Crystal  System  Functional  Remark  Result
amorphous In-Ga-Zn oxide (In:Ga:Zn = 2:1:1)  hydroxyl's H at interstitial H (charge -1; with two electrons trapped on metals)  HSE06 on r2SCAN geometries  such values missed their lab check, which had only other elements; a learned potential made the glass; most sites may ionize in a larger cell; some sites aren't minima in HSE06; most sites include a lasting rearrangement of the glass; most sites are probably less stable than at charge +1  site-averaged ²H NMR quadrupolar coupling magnitude C_Q (27 sites) 0.235 MHz; min. absolute ²H QCC (C_Q, 27 sites) 0.095 MHz; highest absolute value of C_Q(²H) across 27 sites 0.301 MHz; 1σ scatter of absolute ²H C_Q values over 27 sites 0.053 MHz; arithmetic mean of the ²H C_Q magnitudes at the 5 sites where the O carrying the H is bound to 2 In and 1 Zn 0.256 MHz; size of the quadrupole coupling C_Q of ²H (mean over the 6 sites where its O is bonded to 3 In) 0.233 MHz
amorphous In-Ga-Zn oxide (In:Ga:Zn = 1:3:2)  hydroxyl's H at an O vacancy holding two H (charge +2)  HSE06 on r2SCAN geometries  such values missed their lab check, which had only other elements; a learned potential made the glass; some sites include a lasting rearrangement of the glass  site-averaged ²H NMR quadrupolar coupling magnitude C_Q (6 sites) 0.250 MHz; min. absolute ²H QCC (C_Q, 6 sites) 0.202 MHz; highest absolute value of C_Q(²H) across 6 sites 0.286 MHz; 1σ scatter of absolute ²H C_Q values over 6 sites 0.035 MHz